First-principles data

With transition-state theory on ωB97M-V//r2SCAN+rVV10 with a CCSD(T) cluster correction, we obtain for the reaction O-H* + SiMe3Cl → O-SiMe2Cl* + CH4 (first ligand exchange) on OH-covered a-SiO2 with 4.1 OH nm⁻² (1.45 nm² cell) (remark: r2SCAN+rVV10 missed its lab check on barriers; one patch of a glass that a learned potential made) a log10 of the rate of crossing the barrier in s⁻¹ (from the gas at 1 Torr, per free site, 100 °C) of -17.8, a log10 of the rate of crossing the barrier in s⁻¹ (from the gas at 1 Torr, per free site, 200 °C) of -14.0, a log10 of the rate of crossing the barrier in s⁻¹ (from the gas at 1 Torr, per free site, 300 °C) of -11.5, a log10 of the rate of crossing the barrier in s⁻¹ (from the gas at 1 Torr, per free site, 400 °C) of -9.7, a log10 of the rate constant of crossing the barrier in s⁻¹ (from the adsorbed state, 100 °C) of -17.3 and a log10 of the rate constant of crossing the barrier in s⁻¹ (from the adsorbed state, 200 °C) of -11.2.
Calculations on the etch step I(g) → I (on its neighbour Si), with the surface's Si-Si parted (the first reaction of I• near the Si-Si chain bond of (*Si)(*SiH)2SiI) on Si(110), with one H on each top Si atom (1.25 nm² cell) with transition-state theory on HSE06-D3(BJ)//r2SCAN+rVV10 with a CCSD(T) cluster correction (remark: this method missed its lab check on barriers; a barrierless path may exist; another bond may react more easily; semilocal DFT tends to lower or remove radicals' barriers; without the halogen atom's spin-orbit coupling) yield a log10 of the rate of crossing the barrier in s⁻¹ (from the gas at 1 Torr, per free site, 25 °C) of 4.1, a log10 of the rate of crossing the barrier in s⁻¹ (from the gas at 1 Torr, per free site, 250 °C) of 4.3 and a log10 of the rate of crossing the barrier in s⁻¹ (from the gas at 1 Torr, per free site, 600 °C) of 4.4.